{"formula": "Mn2Ta2O7(110)", "sg": "#12", "case": "film thickness 10.5 Å", "xc": "r2SCAN+rVV10", "remark": "not the ground state; doubtful: it includes the strain energy of another functional's geometry", "surface energy σ [J m-2]": 0.91}
{"formula": "Ca3MgAg2(101)", "sg": "#123", "case": "film thickness 10.4 Å", "xc": "HSE06", "remark": "doubtful: it includes the strain energy of another functional's geometry", "surface energy σ [J m-2]": 0.69}
{"formula": "SrCuMnTe3(010)", "sg": "#11", "case": "film thickness 8.3 Å", "xc": "LDA", "remark": "doubtful: it includes the strain energy of another functional's geometry", "surface energy σ [J m-2]": 0.55}
{"formula": "FrAuSe(100)", "sg": "#63", "case": "film thickness 7.3 Å", "xc": "HSE06", "surface energy σ [J m-2]": 0.12}